| Compound | System | Functional | Remark | XPS chemical shift of S 2p3/2 vs. S bonded to 6 F in SF6(g) (adsorbate-free surface work function added) [eV] | Final-state (FS) term of the S 2p3/2 CLS (ref. S bound to 6 F in SF6 gas, adsorbate-free surface WF added) [eV] |
|---|---|---|---|---|---|
| pristine copper (100) substrate | S atom (in F3S, which has no bond to the surface; bonded to 3 F) of reacted SF6 (split into F3S (with no bond to the surface) and 3 × F (on Cu)), coverage 0.99 per nm² | r2SCAN ΔSCF on r2SCAN+rVV10 geometries | not checked against measurements; other products may be lower; a charge-transfer final state, so the main line may lie higher | -6.85 | -3.88 |